{"compound": "monoclinic Ag2 As2 Ga4 S1 Se3", "space_group": "#5", "method": "PET-OMat-S (machine-learned potential)", "G_Hill [GPa]": 23.20, "isotropic Young's modulus in the Voigt–Reuss–Hill (VRH) scheme [GPa]": 60.82, "frequency of the highest optical mode at Γ in the computed cell [cm⁻¹]": 289.0, "ΔE_mix vs. I4̄m2 AgGa₂AsSe₂ and I4̄m2 AgGa₂AsS₂ [meV per atom]": -0.033, "VRH Poisson's ratio": 0.311, "v_L (polycrystal) [km s⁻¹]": 4.054}